Simulation summary

Task: estimate the DFT (PBE) result for a sheet of CuTe (+3% biaxial strain in its plane) (remark: doubtful).
Answer: E(ε) − E(0) 9.591 meV per atom

Q: What does DFT (PBEsol) give for KLaMg₂O₄ (P4/mmm) ((001) plane strained biaxially by +3%)?
A: The average in-plane stress (tensile positive) is 8.441 GPa.